crystal, symmetry, method, modulus of rigidity (G) [GPa], Young's modulus (Y) [GPa]
MoCrReB6, P3m1, r2SCAN meta-GGA, 254, 598
Mg3Ti4Nb2N9, I4_1/a, r2SCAN meta-GGA, 183, 442
MgHfF6, R-3, r2SCAN meta-GGA, 24.8, 44
W2ReB3, Cmcm, r2SCAN meta-GGA, 181.5, 467
SrRuSn4, I4/mcm, r2SCAN meta-GGA, 33, 81
Ni3Bi, I4/mmm, r2SCAN meta-GGA, 28, 72
Ta2NiH, I4/mcm, r2SCAN meta-GGA, 111, 288
SrEuCo4P4, P4/mmm, r2SCAN meta-GGA, 49, 125
LuCuAs2, P4/nmm, r2SCAN meta-GGA, 49, 125
NbCuSiH, P4/nmm, r2SCAN meta-GGA, 67, 178
spinel HgIn2S4, -, r2SCAN+rVV10, 22, 61
Ti3CdC2 MAX phase, -, r2SCAN meta-GGA, 88, 220
Sc3Pd3SbAs2, P-62m, r2SCAN meta-GGA, 47, 125
CsNb3S6, P-62m, r2SCAN+rVV10, 21, 55
MgPdPtCu, P4/nmm, r2SCAN meta-GGA, 53, 142
CaCo2B2, I4/mmm, r2SCAN meta-GGA, 85, 204